With r2SCAN+rVV10, we obtain for Ba₂SrSnN [P4/mmm] a bulk modulus K of 40 GPa.